Calculated properties

When a Si atom (in C2H7O3Si; bonded to 3 O, and to O of the surface) of the adsorbed product of the step O-Si(OMe)3* + H2O → O-Si(OH)(OMe)2* + MeOH (earlier: Si(OMe)4 binds at O-H and loses OMe as MeOH) on amorphous SiO2 with 4.1 OH per nm² (coverage 0.69 per nm²) is calculated with PBEsol ΔSCF on r²SCAN+rVV10 geometries (remark: its lab check passed, but had no case like this; one small patch, and a learned potential made the glass; the surface is metastable, as it has a lower form; the product may have lower forms), the Si 2p3/2 BE (vs. E_vac of the adsorbate-free surface, one-point calibration to experiment) is 107.98 eV and the binding energy offset of the silicon 2p3/2 photoemission peak from the substrate's own peak is -0.61 eV. We ran HSE06 on r²SCAN geometries on an O atom (bonded to 4 Zn; 3.11 Å from the defect) at an O vacancy holding one H (charge +1; as H on metal; the missing O was bonded to 4 Zn; nearest metals Zn at 1.9 Å, Zn at 2.0 Å, Zn at 2.1 Å, Zn at 3.1 Å and Zn at 3.1 Å) in amorphous In-Zn oxide (In:Zn = 1:5) (remark: such values missed their lab check; a learned potential made the glass) and found that its C_Q(¹⁷O) is 3.57 MHz. When a C atom (bonded to O and Co, and to N of the surface; one of 2 alike) of intact adsorbed CoCp(CO)2 on bare β-Si3N4(0001) (coverage 0.67 per nm²) is calculated with r²SCAN on r²SCAN+rVV10 geometries (remark: the surface is metastable, as it has a lower form; less sure, as electrons probably drifted into a level that the hole pulls down), the Bader charge of C with the core hole (hole charge included) is 0.09 e and the core-hole-induced increase in the adsorbate's Bader electron count (overestimates CT) is 1.07. When Ca on Al's site next to Sc on Al's site in wurtzite AlN (space group P63mc) (charge +1, spin 1, about Cs symmetry, nucleus: Al with 4 N at 1.85 to 1.94 Å, 1.94 Å from the atom with the most spin, mean of 2 alike) is calculated with HSE06 hybrid DFT (remark: the isotropic part lacks core polarization), the smallest-magnitude principal value of the ²⁷Al hyperfine tensor is -9.98 MHz, the intermediate-magnitude principal value of the ²⁷Al hyperfine tensor is -11.2 MHz and the largest-magnitude principal value of the ²⁷Al hyperfine tensor is -11.6 MHz. We ran transition-state theory on r²SCAN+rVV10 on the reaction P(SiH3)3(g) + Cl* → P(SiH3)2* + SiH3Cl(g) (exchange with a surface group; the two bonds swap partners) at a surface Si atom on Cl-covered Si(001)-2×1 (2.36 nm² cell) (remark: not checked against measurements) and found that its base-10 logarithm of the forward reaction rate (s⁻¹ per vacant site) for the gaseous reactant at 1 Torr and 400 °C is -9.9, its base-10 logarithm of the forward reaction rate (s⁻¹ per vacant site) for the gaseous reactant at 1 Torr and 600 °C is -7.9, its base-10 logarithm of the forward reaction rate (s⁻¹ per vacant site) for the gaseous reactant at 1 Torr and 800 °C is -6.5, its base-10 logarithm of the forward reaction rate (s⁻¹ per vacant site) for the gaseous reactant at 1 Torr and 1000 °C is -5.6, its log10 of the rate constant (s⁻¹) for reaction from the adsorbed state at 400 °C is -0.9 and its log10 of the rate constant (s⁻¹) for reaction from the adsorbed state at 600 °C is 1.4. When planar-constrained hexagonal h-ZnS with 50% of the cations replaced by Mg (zero stress, one Zn₂₄Mg₂₄S₄₈ special quasirandom structure (SQS)) is calculated with r²SCAN+rVV10, the mean q_B(Zn) is 1.01 e, the mean q_B(Mg) is 1.69 e and the mean q_B(S) is -1.35 e. We ran PBEsol ΔSCF on HSE06 geometries on an O atom (bonded to 3 Al at 1.79 to 1.89 Å; 2.8 Å from the defect's centre; 2.6 Å into the amorphous Al2O3 from the interface) at an O vacancy (charge 0; 0.8 Å into the amorphous Al2O3 from the interface) in a stack of Al₂O₃ on In₀.₅Ga₀.₅As(001) (cation-term.) (remark: atoms' shifts narrowly missed their lab check; one small model of the interface; the alloy is an ordered stand-in; atoms move off their sites) and found that its E_B(O 1s, with defect) − E_B(O 1s, same atom without defect) is 0.12 eV, its initial-state term of ΔE_B(O 1s) relative to the same atom in the defect-free model is 0.33 eV and its final-state term of ΔE_B(O 1s) relative to the same atom in the defect-free model is -0.21 eV. When the first transition state in the aqueous cleavage of the Si-O bond of Si(OH)3-OSi(OH)3 (a cluster model of SiO2) by HF (no further explicit waters, etchant at 1 mol/L, associative path; at this point: Si-F forms and H transfer) is calculated with B3LYP-D4/C-PCM, the Si–O distance to the leaving group is 1.609 Å, the absolute value of the imaginary frequency is 258 cm⁻¹, the forming Si–F bond distance is 2.276 Å and the entering group–reaction centre–leaving group angle is 86 °. We ran HSE06 hybrid DFT on a substitutional aluminum impurity at the silicon site complexed with a substitutional chlorine impurity at the carbon site in 4H-SiC (space group P6₃mc) (4H polytype, charge -1, spin 1/2, on the hexagonal site of C and the quasi-cubic site of Si, about C1 symmetry, nucleus: Si with 4 C at 1.88 to 1.90 Å, 2.65 Å from the atom with the most spin) (remark: rough, as it's sensitive to the k-mesh; the isotropic part lacks core polarization) and found that its ²⁹Si isotropic hyperfine coupling constant is -27.9 MHz and its ²⁹Si anisotropic hyperfine parameter b (with A∥ = a + 2b) is -1.24 MHz. When Co on Ti's site in anatase TiO2 (space group I41/amd) (net spin 4 μB at charge -1 and 3 μB at charge -2) is calculated with DD-r²SCAN + one-dimensional multiphonon theory with HSE06 coupling (remark: the host also self-traps holes; from an extrapolated curve; other routes probably dominate; such values missed their lab check badly, and real capture can be far faster), the direct MPE hole capture cross section at 300 K (initial charge -2) is 4e-21 cm². When gaseous TiCl4(py)⁻ (doublet, anion of: tetrachloro(pyridine)titanium) is calculated with ωB97X-D3(BJ), the Hirshfeld atomic charge of Ti is 0.24 e, the lowest Cl Hirshfeld atomic charge is -0.36 e, the most positive chlorine Hirshfeld atomic charge is -0.31 e, the Hirshfeld population charge on the pyridine ligand is 0.06 e, the unpaired spin population on titanium from Hirshfeld analysis is 0.90 and the minimum Hirshfeld spin population on any Cl atom is 0.00. When the reaction Al(CH3CH(CH2)CH3)2(Me-amd)* → Al(CH3CH(CH2)CH3)(Me-amd)* + CH3CH(CH2)CH3* on Al-terminated NiAl(100) (Me-amd: N,N'-dimethylacetamidinate) is calculated with r²SCAN+rVV10//rev-vdW-DF2 (remark: this method puts whole depositions too far uphill), the ΔE_r (each adsorbed species calculated separately) is -0.88 eV. When the reaction H2O(g) → O(surface) + H2(g) on diamond(111), with one H on each top C atom, after adsorbing 2.3 O per nm² (0.88 nm² cell) is calculated with rev-vdW-DF2//r²SCAN+rVV10 (remark: r2SCAN+rVV10 missed its lab check on metals), the integral reaction energy at this coverage, averaged from zero coverage is 0.74 eV. When an O atom (bonded to 1 In and 2 Ga; 2.72 Å from the defect) at an O vacancy holding two H (charge +2; as one H on metal and a hydroxyl; the missing O was bonded to 1 In and 2 Ga; nearest metals Ga at 1.8 Å, Ga at 1.9 Å, In at 2.5 Å, Ga at 3.2 Å and Ga at 3.6 Å) in amorphous ternary oxide containing indium and gallium in a mole ratio of 1 to 5 is calculated with HSE06 on r²SCAN geometries (remark: such values missed their lab check; a learned potential made the glass), the C_Q(¹⁷O) is 4.60 MHz. We ran ωB97M-V//ωB97X-D3(BJ) on gas-phase PH₃ activation by Ru(CO)₃ through oxidative addition to yield RuH(PH₂)(CO)₃ (remark: this method missed its lab check on transition metals' reaction enthalpies) and found that its enthalpy change of the reaction at 298 K is -168.4 kJ/mol, its Gibbs free energy of the products relative to the reactants at 100 °C and 1 bar is -109.1 kJ/mol, its Gibbs free energy of the products relative to the reactants at 200 °C and 1 bar is -93.1 kJ/mol, its Gibbs free energy of the products relative to the reactants at 300 °C and 1 bar is -77.2 kJ/mol and its Gibbs free energy of the products relative to the reactants at 400 °C and 1 bar is -61.6 kJ/mol. We ran harmonic transition-state theory on RPBE//rev-vdW-DF2 on CH₃CH₂I* → CH₂CH₂I* + H* on Ru(0001) with 1.9 nm⁻² of preadsorbed 1,3-cyclohexadiene (1.59 nm² cell, chd: 1,3-cyclohexadiene) (remark: any barrier to entering the layer is left out; only an estimate, as no saddle converged; may be too fast, as any rise to the separated fragments isn't counted; a reactant or product has no intact minimum; further bonds break past the saddle) and found that its decadic logarithm of the reactive sticking coefficient at 300 °C in the absence of blocking by the layer is -14.3. We ran RPBE ΔSCF on r²SCAN+rVV10 geometries on a surface Mo atom (bonded to 10 Mo, and to O of the adsorbate; 1.2 Å below the adsorbate-free surface's top heavy atom) beside reacted BuPO3H2 (split into C4H10O3P (on Mo) and H (on O)) on Mo(110) with half a monolayer of O adsorbed at three-fold hollows in a (2×1) pattern (0.55 nm⁻² coverage) (remark: its lab check passed, but had no case like this; other products may be lower) and found that its Mo 3d5/2 core-level binding energy relative to E_F (calibrated against one experimental peak) is 227.75 eV and its binding energy offset of the molybdenum 3d5/2 photoemission peak from the substrate's own peak is -0.15 eV. We ran PBEsol on r²SCAN geometries on a substitutional potassium impurity at the rhodium site in cubic RhAl (space group Pm3̄m) (rich limits from the elemental reference phases or the onset of spontaneous vacancy formation, neglecting secondary compound phases) (remark: not checked against measurements; may not be converged with the cell's size) and found that its dissolution energy of K from bulk K (Rh-rich) is 6.81 eV and its dissolution energy of K from bulk K (Al-rich) is 4.88 eV. When a substitutional phosphorus impurity at the oxygen site in wurtzite ZnO (total spin moment of 0 μB in the +1 charge state and 1 μB in the 0 charge state) is calculated with HISS (remark: one charge is never the lowest (negative U); a lower electronic state was found; one vibration describes it poorly; from an extrapolated curve; such barriers missed their lab check, and real ones can be far lower), the classical barrier to hole trapping by the defect in charge state 0, from configuration-coordinate curves is 0.08 eV. When a lone Mn adatom at a step of Ir(100) whose edge runs along a close-packed row is calculated with transition-state theory on r²SCAN+rVV10 (remark: this method missed its lab check on barriers), the terrace site-to-site jump frequency per path at 25 °C is 0.93 s⁻¹, the terrace site-to-site jump frequency per path at 100 °C is 310 s⁻¹, the terrace site-to-site jump frequency per path at 250 °C is 240000 s⁻¹ and the terrace site-to-site jump frequency per path at 400 °C is 9.5e+06 s⁻¹. When a surface Cu atom (bonded to H and 8 Cu, and to Si of the adsorbate; 0.1 Å above the adsorbate-free surface's top heavy atom) beside reacted SiH2I2 (split into SiH2 (on Cu) and 2 × I (on Cu)) on bare (100)-oriented copper surface (0.99 nm⁻² coverage) is calculated with RPBE ΔSCF on r²SCAN+rVV10 geometries (remark: its lab check passed, but had no case like this; other products may be lower), the Cu 2p3/2 core-level binding energy relative to E_F (calibrated against one experimental peak) is 933.08 eV and the binding energy offset of the copper 2p3/2 photoemission peak from the substrate's own peak is 0.27 eV. We ran PBE0-D3(BJ)//ωB97X-D3(BJ) on the gas-phase dissociative electron attachment e⁻ + MoCl2(NCMe)2 → MoCl(NCMe)2 + Cl⁻ (NCMe: acetonitrile) (remark: not checked against measurements) and found that its thermochemical reaction threshold ΔE(0 K) is -0.62 eV. We ran HSE06 hybrid DFT on a near-interface Ga-O bond (regular, non-defective) in the HfO₂/GaN(0001) stack (0.0 Å into the GaN from interface 1, the Ga face, (0001), of GaN against HfO2, total charge 0, reaction: among the atoms of Ga-O + H2, a step that breaks O-Hf, O-Hf, Hf-O, Hf-O, Hf-H, Hf-O, O-Hf and H-H and forms O-H, O-Hf, Hf-O, O-Hf, Hf-O, Hf-O, Hf-H and Hf-O) (remark: one path at one site in one model; a more direct path may be much lower; may include a change elsewhere in the stack; the top is that of the reactants' approach, before the bond breaks; not checked against measurements) and found that its activation barrier in the forward direction is 0.08 eV and its reverse activation energy is 0.30 eV. We ran r²SCAN ΔSCF on an O atom (neighbours Ga at 1.89 Å (which has 4 O), Ga at 1.89 Å (4 O), In at 2.27 Å (5 O), In at 2.28 Å (6 O); 2.49 Å from the defect) at an O vacancy (charge +2; the missing O was bonded to 3 In and 1 Ga; nearest metals Ga at 2.3 Å, In at 2.6 Å, In at 2.6 Å, In at 2.6 Å and Zn at 2.7 Å) in amorphous In-Ga-Zn oxide (In:Ga:Zn = 4:1:1) (remark: not checked against measurements; a learned potential made the glass; without the cell's charged background, about 0.2 eV higher per unit of positive charge) and found that its O 1s BE shift vs. mean O BE of the defect-free film is 1.06 eV.